DFT results

1. orthorhombic MoGe2, (0 0 1) surface plane, 8.5 Å film: GGA-PBEsol work function 4.04 eV
2. NbSi2, (0001) slab, about 9 Å thick, with Ta for the outermost Nb: GGA-PBE work function 4.14 eV